B2GP-PLYP-D3(BJ)//ωB97X-D3(BJ) run on the gas-phase ion-pair formation e⁻ + SiCl2(AsH3) → SiCl(AsH3)⁺ + Cl⁻ + e⁻ (remark: not checked against measurements) finished: E_th (thermochemical, 0 K) = 7.18 eV